Crystal  Case  Theory  Remark  Integrated IR absorption intensity per cell, polarised along the surface normal [km/mol]
Ge(110) surface with all other sites capped by H  band of the Ge-H stretch of GeH bonded to three Ge (3 modes per cell) at the reacting site after the step Si2H6(g) → Si2H5* + H* (at two bonded surface atoms (bare Ge and bare Ge)), 1.4 nm² surface cell  r²SCAN+rVV10  not checked against measurements; this method's intensities are noisy on Si and Ge, and weak ones by twofold or more; the product may have lower forms  45
GaN(0001), with three F for every four top Ga atoms  band of the Ga-F stretch of F bonded to Ga (3 modes per cell), 1.0 nm² surface cell  rev-vdW-DF2  not checked against measurements; the slab has an unscreened polarization field  76